Simulation summary

* Sr2Ag3AlSn4 [P-4m2, tetragonal], neutral Al-on-Sn antisite defect (site 3 of 3), 30 atoms/cell: PBEsol mean density of states in a window of roughly ±0.4 eV centred on EF 0.302 states/eV per atom
* RuIr3 [P4/mmm], Pd substituting for Ir (next to 8 Ir and 4 Ru), 1 in 24: HSE06 mean density of states in a window of roughly ±0.4 eV centred on EF 0.717 states/eV per atom
* VSnS2Se2 [Pm, monoclinic], P-on-Se substitution (site 1 of 4), 12.5% P substitution: HSE06+D3(BJ) (remark: doubtful: the cell isn't fully relaxed) mean density of states in a window of roughly ±0.4 eV centred on EF 0.290 states/eV per atom, spin polarization near the Fermi level 26.07 %, total spin magnetic moment of the cell 4.383 Bohr magnetons, maximum atom-resolved spin moment 1.756 Bohr magnetons
* HfRh2Ga [I4/mmm, tetragonal], Pt-on-Rh substitution, 1 out of 16: LDA mean density of states in a window of roughly ±0.4 eV centred on EF 0.317 states/eV per atom
* Ti2Pt2Pd [P4/mbm, tetragonal], neutral interstitial H, 30 atoms/cell: LDA mean density of states in a window of roughly ±0.4 eV centred on EF 0.773 states/eV per atom
* Hf4AuGeN2 [P-6m2]: r2SCAN mean density of states in a window of roughly ±0.4 eV centred on EF 0.366 states/eV per atom
* VHf4TaC6 [P1, triclinic], neutral vacancy on the C sublattice (next to 4 Hf and 2 V), 36 atoms/cell: r2SCAN mean density of states in a window of roughly ±0.4 eV centred on EF 0.259 states/eV per atom
* A15 trimolybdenum silicide [Pm-3n, cubic], Rh-on-Mo substitution, 1 out of 24: r²SCAN+D3(BJ)-ATM+SOC mean density of states in a window of roughly ±0.4 eV centred on EF 0.509 states/eV per atom
* Sc3InS [Pm-3m, cubic]: r²SCAN+D3(BJ)-ATM mean density of states in a window of roughly ±0.4 eV centred on EF 0.579 states/eV per atom
* TiNbWN3 [P3m1, trigonal], neutral vacancy on the N sublattice (next to 3 Nb and 3 W), 24 atoms/cell: HSE06 mean density of states in a window of roughly ±0.4 eV centred on EF 0.337 states/eV per atom
* Ni12P5 [P-1, triclinic]: HSE06 mean density of states in a window of roughly ±0.4 eV centred on EF 0.368 states/eV per atom
* HfPd6Zn5 [Cmmm], neutral Pd vacancy (next to 2 Hf, 4 Pd and 6 Zn), 36-atom cell: HSE06 mean density of states in a window of roughly ±0.4 eV centred on EF 0.260 states/eV per atom